We ran rev-vdW-DF2 on the step in which adsorbed NH$_{3}$ and adsorbed F react to give adsorbed NH$_{2}$ and adsorbed HF on N/Ti-terminated TiN(100) (remark: freeing the products takes more than this barrier; a reactant or product has no intact minimum) and found that its d$_{TS}$(N-H), breaking bond is 3.71 Å, its H-F separation at the saddle point for the nascent bond is 0.95 Å, its rigid-slab imaginary frequency at the first-order saddle point, given as a positive number is 296 1/cm, its net Bader charge of the adsorbate at the transition state is -0.58 e and its ZPVE correction to the forward barrier height is -0.13 eV.

We ran rev-vdW-DF2 on Ta(CH$_{3}$O)(NH)* → Ta(CH$_{3}$OH)N* on the N-terminated ε-TaN(10$\bar{1}$1) surface and found that its d$_{TS}$(N-H), breaking bond is 1.42 Å, its O-H separation at the saddle point for the nascent bond is 1.17 Å, its rigid-slab imaginary frequency at the first-order saddle point, given as a positive number is 1093 1/cm, its net Bader charge of the adsorbate at the transition state is -0.01 e and its ZPVE correction to the forward barrier height is -0.11 eV.

When the surface reaction NH$_{3}$(ad) → NH$_{2}$(ad) + H(ad) on ethylbenzene-modified Mo(110) (1.7 molecules nm⁻²) (1.75 nm² cell, PhEt: ethylbenzene) is calculated with rev-vdW-DF2 (remark: the search may have missed a lower arrangement of the layer), the d$_{TS}$(N-H), breaking bond is 1.32 Å, the rigid-slab imaginary frequency at the first-order saddle point, given as a positive number is 1277 1/cm, the net Bader charge of the adsorbate at the transition state is -0.35 e and the ZPVE correction to the forward barrier height is -0.19 eV.

When the elementary step NHNH* + * → NHN* + H* on W(110) is calculated with rev-vdW-DF2, the d$_{TS}$(N-H), breaking bond is 1.46 Å, the rigid-slab imaginary frequency at the first-order saddle point, given as a positive number is 1218 1/cm, the net Bader charge of the adsorbate at the transition state is -1.27 e and the ZPVE correction to the forward barrier height is -0.18 eV.

We ran rev-vdW-DF2 on the surface reaction CNH$_{2}$_ads → CNH_ads + H_ads on HfN(100), Hf/N termination (remark: the program warned about an electronic state) and found that its d$_{TS}$(N-H), breaking bond is 1.29 Å, its rigid-slab imaginary frequency at the first-order saddle point, given as a positive number is 972 1/cm, its net Bader charge of the adsorbate at the transition state is -1.15 e and its ZPVE correction to the forward barrier height is -0.19 eV.

When the reaction NH3* → NH2* + H* on Si-terminated NbSi2(10-12) is calculated with rev-vdW-DF2, the d$_{TS}$(N-H), breaking bond is 1.36 Å, the rigid-slab imaginary frequency at the first-order saddle point, given as a positive number is 1260 1/cm, the net Bader charge of the adsorbate at the transition state is -0.39 e and the ZPVE correction to the forward barrier height is -0.18 eV.

When NH$_{3}$* + Cl* → NH$_{2}$* + HCl* on Al-terminated Al$_{3}$Ta(110) is calculated with rev-vdW-DF2, the d$_{TS}$(N-H), breaking bond is 1.77 Å, the H-Cl separation at the saddle point for the nascent bond is 1.38 Å, the rigid-slab imaginary frequency at the first-order saddle point, given as a positive number is 245 1/cm, the net Bader charge of the adsorbate at the transition state is -0.88 e and the ZPVE correction to the forward barrier height is -0.14 eV.

We ran rev-vdW-DF2 on the reaction CH3CNHC* → CH3CNC* + H* on Ru(10-15) and found that its d$_{TS}$(N-H), breaking bond is 1.46 Å, its rigid-slab imaginary frequency at the first-order saddle point, given as a positive number is 1255 1/cm, its net Bader charge of the adsorbate at the transition state is -0.76 e and its ZPVE correction to the forward barrier height is -0.19 eV.

When the reaction HMe-amd* → Me-amd* + H* on Ni/Si-terminated NiSi(111) (HMe-amd: N,N'-dimethylacetamidine, Me-amd: N,N'-dimethylacetamidinate) is calculated with rev-vdW-DF2, the d$_{TS}$(N-H), breaking bond is 1.49 Å, the rigid-slab imaginary frequency at the first-order saddle point, given as a positive number is 1146 1/cm, the net Bader charge of the adsorbate at the transition state is -1.77 e and the ZPVE correction to the forward barrier height is -0.22 eV.

We ran rev-vdW-DF2 on CH2CNHC(a) → CH2CNC(a) + H(a) on the Ni(111) facet and found that its d$_{TS}$(N-H), breaking bond is 1.42 Å, its rigid-slab imaginary frequency at the first-order saddle point, given as a positive number is 1408 1/cm, its net Bader charge of the adsorbate at the transition state is -0.77 e and its ZPVE correction to the forward barrier height is -0.20 eV.

We ran rev-vdW-DF2 on the reaction NH2* → NH* + H* on Si-terminated tetragonal MoSi2(112) precovered with 9.7 N per nm² (1.24 nm² cell) (remark: the layer has a lower arrangement that the search missed; the barrier may be too high, as the path starts above the reactants' lowest state; the surface itself rearranges; may include a further rebuilding of the surface; the barrier may be too low, as DFT didn't follow the whole path) and found that its d$_{TS}$(N-H), breaking bond is 1.57 Å, its rigid-slab imaginary frequency at the first-order saddle point, given as a positive number is 485 1/cm, its net Bader charge of the adsorbate at the transition state is -1.52 e and its ZPVE correction to the forward barrier height is -0.14 eV.

When hydrogen loss from adsorbed HN(CH$_{3}$)$_{2}$ (HN(CH$_{3}$)$_{2}$* → N(CH$_{3}$)$_{2}$* + H*) on the Si/Ti-terminated C54-TiSi$_{2}$(131) slab with bulk axes a < b < c is calculated with rev-vdW-DF2, the d$_{TS}$(N-H), breaking bond is 1.51 Å, the rigid-slab imaginary frequency at the first-order saddle point, given as a positive number is 1037 1/cm, the net Bader charge of the adsorbate at the transition state is -0.44 e and the ZPVE correction to the forward barrier height is -0.23 eV.

When the reaction Mo(N(CH3)2)2(NH3)* → Mo(N(CH3)2)2(NH2)* + H* on Mo/N-terminated β-Mo2N(001) is calculated with rev-vdW-DF2 (remark: the barrier may be too low, as DFT didn't follow the whole path), the d$_{TS}$(N-H), breaking bond is 1.48 Å, the rigid-slab imaginary frequency at the first-order saddle point, given as a positive number is 1127 1/cm, the net Bader charge of the adsorbate at the transition state is -0.44 e and the ZPVE correction to the forward barrier height is -0.17 eV.

When the reaction CNH* → CN* + H* on Si-terminated CoSi2(111) is calculated with rev-vdW-DF2, the d$_{TS}$(N-H), breaking bond is 1.30 Å, the rigid-slab imaginary frequency at the first-order saddle point, given as a positive number is 1306 1/cm, the net Bader charge of the adsorbate at the transition state is -0.62 e and the ZPVE correction to the forward barrier height is -0.15 eV.

We ran rev-vdW-DF2 on NH$_{3}$* + O* → NH$_{2}$* + OH* on Al-terminated RuAl(100) and found that its d$_{TS}$(N-H), breaking bond is 1.35 Å, its H-O separation at the saddle point for the nascent bond is 1.21 Å, its rigid-slab imaginary frequency at the first-order saddle point, given as a positive number is 969 1/cm and its net Bader charge of the adsorbate at the transition state is -1.73 e.

We ran rev-vdW-DF2 on the surface reaction NH$_{2}$_ads + O_ads → NH_ads + OH_ads on Si-terminated tetragonal WSi$_{2}$(112) and found that its d$_{TS}$(N-H), breaking bond is 1.24 Å, its H-O separation at the saddle point for the nascent bond is 1.36 Å, its rigid-slab imaginary frequency at the first-order saddle point, given as a positive number is 1129 1/cm, its net Bader charge of the adsorbate at the transition state is -2.04 e and its ZPVE correction to the forward barrier height is -0.09 eV.

When the reaction CHNH* → HCN* + H* on Al/Co-terminated CoAl(110) is calculated with rev-vdW-DF2, the d$_{TS}$(N-H), breaking bond is 1.37 Å, the rigid-slab imaginary frequency at the first-order saddle point, given as a positive number is 1202 1/cm, the net Bader charge of the adsorbate at the transition state is -1.29 e and the ZPVE correction to the forward barrier height is -0.19 eV.

We ran rev-vdW-DF2 on the reaction CH2NH2* → CH2NH* + H* on Si-terminated ZrSi2(021) (axes c < a < b) and found that its d$_{TS}$(N-H), breaking bond is 1.56 Å, its rigid-slab imaginary frequency at the first-order saddle point, given as a positive number is 1171 1/cm, its net Bader charge of the adsorbate at the transition state is -1.10 e and its ZPVE correction to the forward barrier height is -0.24 eV.

When splitting of chemisorbed (CH$_{3}$)$_{3}$CNH into adsorbed (CH$_{3}$)$_{3}$CN and a hydrogen adatom on Si-terminated Mo$_{3}$Si(110) is calculated with rev-vdW-DF2, the d$_{TS}$(N-H), breaking bond is 1.39 Å, the rigid-slab imaginary frequency at the first-order saddle point, given as a positive number is 1274 1/cm, the net Bader charge of the adsorbate at the transition state is -1.05 e and the ZPVE correction to the forward barrier height is -0.20 eV.

When the elementary step N$_{2}$H$_{4}$* + * → NH$_{2}$NH* + H* on Ir(111) is calculated with rev-vdW-DF2, the d$_{TS}$(N-H), breaking bond is 1.47 Å, the rigid-slab imaginary frequency at the first-order saddle point, given as a positive number is 1051 1/cm, the net Bader charge of the adsorbate at the transition state is 0.06 e and the ZPVE correction to the forward barrier height is -0.20 eV.

We ran rev-vdW-DF2 on the reaction NH* + O* → OH* + N* on Si-terminated MnP-type RhSi(011) (axes b < a < c) and found that its d$_{TS}$(N-H), breaking bond is 1.24 Å, its H-O separation at the saddle point for the nascent bond is 1.30 Å, its rigid-slab imaginary frequency at the first-order saddle point, given as a positive number is 1138 1/cm, its net Bader charge of the adsorbate at the transition state is -2.34 e and its ZPVE correction to the forward barrier height is -0.11 eV.

When the elementary step NH$_{2}$N* + * → NHN* + H* on Rh(211) is calculated with rev-vdW-DF2, the d$_{TS}$(N-H), breaking bond is 1.52 Å, the rigid-slab imaginary frequency at the first-order saddle point, given as a positive number is 714 1/cm, the net Bader charge of the adsorbate at the transition state is -0.32 e and the ZPVE correction to the forward barrier height is -0.21 eV.

We ran rev-vdW-DF2 on NH$_{3}$_ad → NH$_{2}$_ad + H_ad on δ-Ni$_{2}$Si (100) (Ni-terminated, axes b < a < c) and found that its d$_{TS}$(N-H), breaking bond is 1.40 Å, its rigid-slab imaginary frequency at the first-order saddle point, given as a positive number is 1063 1/cm, its net Bader charge of the adsorbate at the transition state is -0.28 e and its ZPVE correction to the forward barrier height is -0.16 eV.

We ran rev-vdW-DF2 on the step in which adsorbed NH$_{3}$ and adsorbed O react to give adsorbed NH$_{2}$ and adsorbed OH on Al/Sc-terminated Al$_{3}$Sc(111) and found that its d$_{TS}$(N-H), breaking bond is 1.43 Å, its H-O separation at the saddle point for the nascent bond is 1.15 Å, its rigid-slab imaginary frequency at the first-order saddle point, given as a positive number is 873 1/cm, its net Bader charge of the adsorbate at the transition state is -1.76 e and its ZPVE correction to the forward barrier height is -0.13 eV.

We ran rev-vdW-DF2 on HN(CH$_{3}$)$_{2}$(ads) → N(CH$_{3}$)$_{2}$(ads) + H(ads) on Si-terminated IrSi(011) (axes b < a < c) and found that its d$_{TS}$(N-H), breaking bond is 1.47 Å, its rigid-slab imaginary frequency at the first-order saddle point, given as a positive number is 1075 1/cm, its net Bader charge of the adsorbate at the transition state is -0.35 e and its ZPVE correction to the forward barrier height is -0.23 eV.

When splitting of chemisorbed NH$_{3}$ into adsorbed NH$_{2}$ and a hydrogen adatom on Si-terminated NiSi$_{2}$(111) is calculated with rev-vdW-DF2, the d$_{TS}$(N-H), breaking bond is 1.49 Å, the rigid-slab imaginary frequency at the first-order saddle point, given as a positive number is 1349 1/cm, the net Bader charge of the adsorbate at the transition state is -0.50 e and the ZPVE correction to the forward barrier height is -0.20 eV.

We ran rev-vdW-DF2 on the reaction HN(CH3)2* → N(CH3)2* + H* on Si-terminated TaSi2(10-12) and found that its d$_{TS}$(N-H), breaking bond is 1.61 Å, its rigid-slab imaginary frequency at the first-order saddle point, given as a positive number is 930 1/cm, its net Bader charge of the adsorbate at the transition state is -0.74 e and its ZPVE correction to the forward barrier height is -0.24 eV.